Computed values

Q: What does r²SCAN give for Hf_Ba (4-fold site) in palmierite-type Ba3Nb2O8 [R-3m, No. 166] (sublattice concentration 1/6)?
A: The lattice constant a is 6.077 Å, the lattice constant c is 20.43 Å, the mean distance from the doped site to its 4 nearest neighbours is 2.062 Å and the change in volume per atom is -3.864 %.

Task: estimate the BEEF-vdW result for W substituting for Nb (8-fold site) in TaNb6Ru7 [P-1] (1 in 12) (remark: doubtful: it includes the strain energy of another functional's geometry).
Answer: substitution energy 1.06 eV

Task: estimate the HSE result for La3NbO7 [C2221, No. 20].
Answer: calculated widest gap near the Fermi level 4.603 eV and calculated gap between filled and empty levels 4.603 eV
In experiments on La3NbO7 (phase not stated), the band gap is 3.9 eV (powder).

Task: estimate the SevenNet-0 (machine-learned potential) result for Zr2Ni4ZnAl [P-3m1, No. 164].
Answer: shear modulus (Hill average) 35.95 GPa, Young's modulus (Hill average) 99.98 GPa, elastic constant C11 194.8 GPa, elastic constant C12 131.1 GPa, elastic constant C13 122.2 GPa and elastic constant C33 231.9 GPa

Q: What does GGA-PBEsol give for ZrNbCGe [P-3m1, No. 164]?
A: The volume is 15.1 Å³ per atom.

Task: estimate the HSE result for Pb4Se3Te [C2/m, No. 12].
Answer: calculated widest gap near the Fermi level 0.814 eV and calculated gap between filled and empty levels 0.814 eV

Q: What does MACE-MPA-0 (machine-learned potential) give for Ga7CoN8 [Fmmm, No. 69] (close dopant pair)?
A: The interaction energy of the pair (negative for attraction) is -0.060 eV.

Task: estimate the r2SCAN+D4 result for a (100) slab of InAl4P4As [Imm2, No. 44] (7.9 Å slab).
Answer: surface energy 1.00 J/m²

Task: estimate the GGA-PBEsol result for W substituting for Nb (next to 8 Nb) in Nb3Rh [P4/mmm] (1 in 24).
Answer: density of states within about 0.4 eV of the Fermi level 0.888 states/eV per atom

Q: What does GGA-PBEsol give for TiPtAl5 [P4/mmm, No. 123]?
A: The density of states within about 0.4 eV of the Fermi level is 0.505 states/eV per atom.

Task: estimate the r²SCAN result for Ga_Ge (site 1 of 3) in La2Pd3AgGe4 [C222, No. 21] (sublattice concentration 1/12).
Answer: lattice constant a 6.204 Å, lattice constant b 6.212 Å, lattice constant c 10.28 Å, mean distance from the doped site to its 4 nearest neighbours 2.531 Å and change in volume per atom -0.110 %

Task: estimate the GGA-PBEsol result for FrPbBi [Imm2] (remark: without LO-TO splitting).
Answer: highest zone-center phonon 105 cm⁻¹